DFT results

KNaLaTaO5 (space group P4/nmm), Mo-for-Ta substitution, 1 out of 4 | HSE06 hybrid DFT | cell length a 5.796 Å | c lattice constant 8.295 Å | average bond length at the dopant site (5 nearest neighbors) 1.909 Å | volumetric strain based on volume per atom -0.454 %
ramsdellite-type titanium dioxide, Zn-for-Ti substitution, 1 out of 8 | HSE06 hybrid DFT | cell length a 9.552 Å | b-axis lattice constant 2.972 Å | c lattice constant 4.916 Å | average bond length at the dopant site (6 nearest neighbors) 2.042 Å | volumetric strain based on volume per atom 2.404 %
Y3Sc2In2N7 (space group Imm2), Sn-for-In substitution (site 2 of 2), 1 out of 4 | r2SCAN meta-GGA | cell length a 3.320 Å | b-axis lattice constant 4.756 Å | c lattice constant 23.20 Å | average bond length at the dopant site (6 nearest neighbors) 2.250 Å | volumetric strain based on volume per atom -0.612 %
Al7NAs6 (space group R3), Si-for-Al substitution (site 1 of 3), 1 out of 21 | r2SCAN meta-GGA | cell length a 10.21 Å | c lattice constant 9.468 Å | average nearest-neighbor distance at the doped site 1.849 Å | volumetric strain based on volume per atom -0.413 %
SrCu2B2O6 (space group I4/mcm), Ba-for-Sr substitution, 1 out of 4 | r2SCAN meta-GGA (remark: not the ground state) | cell length a 9.040 Å | c lattice constant 6.801 Å | average bond length at the dopant site (8 nearest neighbors) 2.741 Å | volumetric strain based on volume per atom 2.840 %
TaCr2 (space group Fd-3m), Na-for-Ta substitution, 1 out of 8 | r2SCAN meta-GGA | cell length a 6.886 Å | average bond length at the dopant site (16 nearest neighbors) 2.882 Å | volumetric strain based on volume per atom 0.145 %
In3Ga4P7 (space group R3m), Si substituting for P (site 4 of 7), 4.76% Si | r2SCAN meta-GGA | cell length a 3.995 Å | c lattice constant 68.80 Å | average bond length at the dopant site (4 nearest neighbors) 2.409 Å | volumetric strain based on volume per atom 0.328 %
ordered Ta0.5Nb0.5WCo4 (space group P3m1) | r2SCAN meta-GGA | cell length a 4.673 Å | c lattice constant 7.634 Å
Hf2GeSb (space group R3m), Ga-for-Sb substitution, 1 out of 13 | r2SCAN meta-GGA | cell length a 3.917 Å | c lattice constant 19.85 Å | average bond length at the dopant site (6 nearest neighbors) 2.877 Å | volumetric strain based on volume per atom -0.371 %
Sc2ZnAl (space group P4/mmm), Y-for-Sc substitution, Y doping level: 12.5% | r2SCAN meta-GGA | cell length a 3.357 Å | c lattice constant 6.884 Å | average bond length at the dopant site (14 nearest neighbors) 3.182 Å | volumetric strain based on volume per atom 2.547 %
In5AlP2As4 (space group P3m1), Te-for-P substitution (next to 3 Al and 1 In), 1 out of 8 | r2SCAN meta-GGA | cell length a 4.247 Å | c lattice constant 20.84 Å | average bond length at the dopant site (4 nearest neighbors) 2.838 Å | volumetric strain based on volume per atom 1.962 %
zinc hexafluorotitanate (space group P-31c) | DFT (PBEsol) | cell length a 5.023 Å | c lattice constant 9.220 Å
W3Te4 (space group R-3) | r2SCAN meta-GGA | cell length a 10.41 Å | c lattice constant 11.88 Å | ρ_calc 9.485 g/cm3 | mean nearest-neighbour distance 2.721 Å | closest atom–atom distance 2.669 Å
ZrMoO4 (space group I4_1/amd) | r2SCAN meta-GGA | cell length a 5.011 Å | c lattice constant 10.02 Å
rhodium (space group Fm-3m), substitutional Zr dopant, 1 out of 27 | r2SCAN meta-GGA | cell length a 3.821 Å | average bond length at the dopant site (12 nearest neighbors) 2.706 Å | volumetric strain based on volume per atom 1.668 %
titanium orthosilicate (space group F-43m), Ga-for-Si substitution, 1 out of 4 | r2SCAN meta-GGA | cell length a 8.015 Å | average bond length at the dopant site (4 nearest neighbors) 1.812 Å | volumetric strain based on volume per atom 4.532 %